lutetium bismuth gold oxide (Lu₁₆Bi₁₅AuO₄₈) in #1; r²SCAN; magnetization M 0.03 μ_B/atom